Simulation summary

HSE06+D3(BJ) run on Hg3GeO4 in P1, +1.5% biaxial strain in the (100) plane finished: calculated smallest direct gap = 3.265 eV
HSE06 run on ordered Mg₀.₆Zn₀.₄Se₀.₂Te₀.₁S₀.₇ in Pm finished: calculated smallest direct gap = 1.981 eV
DSH run on Sb₂TeO₆ in Aea2 finished: calculated smallest direct gap = 2.079 eV, median energy of the optical transitions = 8.159 eV
HSE06 run on indium disilicate in Fd3̄m, ε_biax = -1% in the (001) plane finished: calculated smallest direct gap = 4.398 eV, energy relative to the unstrained cell = 3.265 meV/atom, mean in-plane stress, positive in tension = -5.311 GPa